Computed values

We ran r2SCAN + spin-orbit coupling on electrons as charge carriers in Sr2BiV3O11 in P-1, no. 2 (remark: The electrons are so heavy that they may hop rather than move in bands, which the calculation assumes) and found that its Seebeck coefficient at 900 K (doping 1e+18 per cm³) is -781 μV/K, its Seebeck coefficient at 900 K (doping 1e+19 per cm³) is -582 μV/K, its Seebeck coefficient at 900 K (doping 1e+20 per cm³) is -384 μV/K and its Seebeck coefficient at 900 K (doping 1e+21 per cm³) is -180 μV/K.
When BeGeAsP in Cc, no. 9 is calculated with DFT (r2SCAN), the static dielectric constant is 11.5.
When Zn2(SO3)(SO4) in P-1 is calculated with DFT (r2SCAN), the rms displacement along one axis at 0 K (Zn) is 0.046 Å, the rms displacement along one axis at 0 K (S) is 0.045 Å and the rms displacement along one axis at 0 K (O) is 0.063 Å.
When CaInF5 in C2/c is calculated with DFT (r2SCAN), the strongest infrared line is 530 cm-1, the strongest infrared line's intensity is 453 km/mol, the total infrared intensity is 1756 km/mol and the highest polar longitudinal frequency is 627 cm-1.
When free holes in AgAsO3 in C2/m, no. 12 is calculated with HSE06 + spin-orbit coupling, the Seebeck coefficient at 300 K (doping 1e+18 per cm³) is 621 μV/K, the Seebeck coefficient at 300 K (doping 1e+19 per cm³) is 422 μV/K, the Seebeck coefficient at 300 K (doping 1e+20 per cm³) is 227 μV/K and the Seebeck coefficient at 300 K (doping 1e+21 per cm³) is 66 μV/K.
We ran DFT (r2SCAN) on AgAlSiO4 in I-4, no. 82 (300 K) and found that its frequency below which heat is carried (50%) is 67 cm-1 and its frequency below which heat is carried (90%) is 356 cm-1.
When Ag3NbS4 in P-43m, no. 215 is calculated with r2SCAN + spin-orbit coupling, the undoped Seebeck coefficient (900 K) is 536 μV/K.
When AgBi5Se8 in F-43m, no. 216 is calculated with r2SCAN+rVV10, the mean on site force constant (Ag) is 35 N/m, the mean on site force constant (Bi) is 88 N/m and the mean on site force constant (Se) is 72 N/m.
When LuGa3 in Pm-3m, no. 221 is calculated with DFT (r2SCAN), the highest phonon energy is 24 meV.
We ran r2SCAN+U on Sr2FeO3 in Immm (at 300 K) and found that its median free path (heat carriers) is 24 nm, its median speed (heat carriers) is 3.2 km/s and its median lifetime (heat carriers) is 6.7 ps.
We ran DFT (r2SCAN) on La2B4O9 in P-1, no. 2 and found that its isochoric specific heat at 298 K is 0.469 J/(g K).
We ran r2SCAN+U on CaLaCrTiO6 in Pc, no. 7 (300 K) and found that its lattice thermal conductivity is 4.9 W/(m K), its isotopically pure lattice thermal conductivity is 4.9 W/(m K), its lattice thermal conductivity in 100 nm grains is 3.1 W/(m K), its lattice thermal diffusivity is 1.8 mm²/s, its isochoric heat capacity is 2.81 MJ/(m³ K) and its heat capacity weighted anharmonic linewidth percent of frequency is 2.2.
When Sr2MgBiSb in Cmc2_1, no. 36 (600 K) is calculated with r2SCAN+rVV10, the frequency below which heat is carried in 100 nm grains (50%) is 36 cm-1 and the frequency below which heat is carried in 100 nm grains (90%) is 88 cm-1.
When Er2OS2 in P21/c is calculated with hybrid DFT (HSE06), the electronic permittivity is 5.52, the refractive index is 2.35, the birefringence is 0.080, the reflectance below the gap is 0.162 and the electronic polarisability is 13.4 Å³ per formula unit.
We ran DFT (r2SCAN) on BiMg2RhO6 in R3, no. 146 and found that its elastic constant (C11) is 277 GPa, its elastic constant (C12) is 113 GPa, its elastic constant (C13) is 111 GPa, its elastic constant (C33) is 232 GPa, its elastic constant (C44) is 94.2 GPa and its elastic constant (C14) is -6.4 GPa.
We ran DFT (r2SCAN) on L12 MnNi3 in Pm-3m and found that its mean on site force constant (Mn) is 174 N/m and its mean on site force constant (Ni) is 161 N/m.
We ran DFT (r2SCAN) on molybdenum trioxide in P6_3/m, no. 176 (600 K) and found that its median free path (heat carriers) is 7.6 nm, its median speed (heat carriers) is 2.7 km/s and its median lifetime (heat carriers) is 3.1 ps.
When BaY2S4 in Cmcm (at 300 K) is calculated with r2SCAN+rVV10, the frequency below which heat is carried (50%) is 48 cm-1 and the frequency below which heat is carried (90%) is 147 cm-1.
We ran DFT (r2SCAN) on Ca3ZnAl4O10 in Pca2_1, no. 29 (remark: signs depend on the cell's orientation) and found that its piezoelectric stress coefficient (e15) is -0.09 C/m², its piezoelectric stress coefficient (e24) is -0.06 C/m², its piezoelectric stress coefficient (e31) is -0.14 C/m², its piezoelectric stress coefficient (e32) is -0.07 C/m² and its piezoelectric stress coefficient (e33) is -0.02 C/m².
We ran DFT (r2SCAN) on rock-salt titanium nitride in Fm-3m, no. 225 and found that its superconducting temperature at other mu star (0.10) is 15 K and its superconducting temperature at other mu star (0.16) is 8.5 K.
We ran r2SCAN + spin-orbit coupling on electrons as charge carriers in zirconium germanate in I4_1/amd, no. 141 and found that its highest power factor over relaxation time (with a coefficient of at least 100 microvolt per K, 300 K) is 3.5 ×10¹⁰ W/(m K² s).
When silica in Cm, no. 8 is calculated with DFT (r2SCAN), the electron Frohlich coupling is 2.15, the electron polaron binding is 216 meV, the electron polaron mass is 1.0 m_e, the hole Frohlich coupling is 31.9 and the mean longitudinal polar phonon is 98 meV.
When magnesium indium telluride in I-4, no. 82 is calculated with r2SCAN+rVV10, the theoretical band gap is 1.70 eV.
When holes in IrP3O9 in P-1 is calculated with r2SCAN + spin-orbit coupling (remark: The holes are so heavy that they may hop rather than move in bands, which the calculation assumes), the Seebeck coefficient at 300 K (doping 1e+18 per cm³) is 732 μV/K, the Seebeck coefficient at 300 K (doping 1e+19 per cm³) is 534 μV/K, the Seebeck coefficient at 300 K (doping 1e+20 per cm³) is 335 μV/K and the Seebeck coefficient at 300 K (doping 1e+21 per cm³) is 134 μV/K.
When orthorhombic SmVO3 is calculated with r2SCAN+U and HSE06, the electronic permittivity is 4.79, the ionic permittivity is 14.0, the refractive index is 2.19, the birefringence is 0.052, the reflectance below the gap is 0.139 and the electronic polarisability is 7.75 Å³ per formula unit.
When Ba2TiSe4 in I4/mmm, no. 139 is calculated with r2SCAN+rVV10 (remark: has imaginary modes; without LO-TO splitting), the highest zone-center phonon is 217 cm-1.
We ran r2SCAN+rVV10 on SrCa3Se4 in P4/mmm, no. 123 and found that its rms displacement along one axis at 298 K (Sr) is 0.089 Å, its rms displacement along one axis at 298 K (Ca) is 0.099 Å and its rms displacement along one axis at 298 K (Se) is 0.092 Å.
We ran DFT (r2SCAN) on Mg3RuO6 in R-3, no. 148 (300 K) and found that its frequency below which heat is carried in 100 nm grains (50%) is 83 cm-1 and its frequency below which heat is carried in 100 nm grains (90%) is 296 cm-1.
When CdInPSe in R3m, no. 160 is calculated with HSE06 + spin-orbit coupling, the undoped Seebeck coefficient with scattering by density of states (900 K) is -715 μV/K.
When electrons as charge carriers in pyrite-type platinum diarsenide is calculated with r2SCAN + spin-orbit coupling (remark: The undoped crystal's own electrons and holes change the coefficient by 10 μV/K or more up to 10¹⁸ per cm³ at 600 K and up to 10¹⁹ at 900 K, and the second set's often at heavier doping and lower temperature too. Those values hang on the gap, and on giving electrons and holes the same relaxation time. r2SCAN usually makes a gap too narrow. HSE06 gives these bands a gap of 0.64 eV), the highest power factor over relaxation time (with a coefficient of at least 100 microvolt per K, 300 K) is 5.9 ×10¹⁰ W/(m K² s) and the highest power factor over relaxation time (with a coefficient of at least 100 microvolt per K, 600 K) is 23 ×10¹⁰ W/(m K² s).
We ran r2SCAN + spin-orbit coupling on electrons as charge carriers in Sb4Se3 in R-3m, no. 166 (remark: The undoped crystal's own electrons and holes change the coefficient by 10 μV/K or more up to 10²⁰ per cm³ at 300 K, up to 10²⁰ at 600 K and up to 10²⁰ at 900 K, and the second set's often at heavier doping and lower temperature too. Those values, of which some even have their sign reversed, hang on the overlap, and on giving electrons and holes the same relaxation time. r2SCAN can close a real gap. HSE06 gives these bands no gap) and found that its Seebeck coefficient at 600 K (doping 1e+18 per cm³) is 26 μV/K, its Seebeck coefficient at 600 K (doping 1e+19 per cm³) is 26 μV/K, its Seebeck coefficient at 600 K (doping 1e+20 per cm³) is 16 μV/K and its Seebeck coefficient at 600 K (doping 1e+21 per cm³) is -63 μV/K.
We ran DFT (r2SCAN) on Sc3Ir2PdSn3 in P-62m, no. 189 and found that its plasma energy is 2.3 eV, its root mean square Fermi speed is 0.46 ×10⁶ m/s, its coupling weighted logarithmic mean phonon energy is 13 meV, its coupling weighted root mean square phonon energy is 17 meV, its lambda times mean square phonon energy is 56 meV² and its phonon energy below which half of lambda lies is 14 meV.